DFT results

When AgCuZnSiTe4 (I-4) is calculated with r²SCAN, the atomic volume is 28.2 A^3/atom.